First-principles data

Within r2SCAN with half a core hole, an O atom (neighbours Ga at 1.85 Å (which has 4 O), Ga at 1.89 Å (4 O), Zn at 1.93 Å (4 O); 3.27 Å from the defect) at an O vacancy (charge +2; the missing O was bonded to 2 In and 1 Zn; nearest metals In at 2.2 Å, Ga at 2.4 Å, Zn at 2.7 Å, Ga at 3.0 Å and In at 3.0 Å) in a-InGaZnO4 (remark: such values missed their lab check; a learned potential made the glass) is found to have an E_onset(with defect) − E_onset(without defect) for the same atom's O K-edge absorption of 0.04 eV and an O K-edge XANES centroid shift (same atom, with defect minus without) of 0.16 eV.